r²SCAN gives the Mg$_{Al}$-Mg$_{Al}$ associate in theta-Al$_2$O$_3$ (C2/m, no. 12) (most stable geometry for each charge state) (remark: the supercell may bias an open shell's anisotropy; not checked against measurements) a formation energy shift per percent of tensile biaxial (001) strain, q = +1, at E$_F$ = E$_V$ of -250 meV/% and a formation energy change per unit tensile strain under [100] uniaxial stress, q = +1, E$_F$ at the valence band maximum of -67 meV/%.